| Formula | Symmetry | System | Theory | Remark | Result |
|---|---|---|---|---|---|
| α-quartz GeO2 | P3121 | Al on Ge's site next to interstitial H, charge +1, spin 1/2, about C1 symmetry, nucleus: Ge with 4 O at 1.73 to 1.74 Å, 3.56 Å from the atom with the most spin | PBEsol on HSE06 geometries | HSE06, which gave the structure, may spread the hole too far | ⁷³Ge quadrupolar coupling constant -7.44 MHz; local spin population from Voronoi analysis -0.002 electrons |
| alpha-Al₂O₃ | - | pair made of a substitutional zirconium impurity at the aluminum site and a substitutional germanium impurity at the aluminum site, charge +1, spin 1/2, about C3 symmetry, nucleus: Ge with 3 O at 1.82 Å, part of the defect and with the most spin | HSE06 | this charge is never the stable one | ⁷³Ge quadrupolar coupling constant 18.7 MHz; nuclear quadrupole coupling asymmetry η 0.00; local spin population from Voronoi analysis 0.378 electrons; N_s↑ − N_s↓ in the atom's PAW sphere 0.259 electrons; site-projected net spin of p character (PAW sphere) 0.110 electrons; N_d↑ − N_d↓ in the atom's PAW sphere 0.005 electrons |